Simulation summary

Task: estimate the GGA-PBEsol result for CdSnO₃ (cadmium metastannate) [R3c, #161].
Answer: θD^el 446.0 K

Q: What does GGA-PBEsol give for Ga3 In1 N2 Sb2 [Cm, #8]?
A: The θD^el is 283.0 K.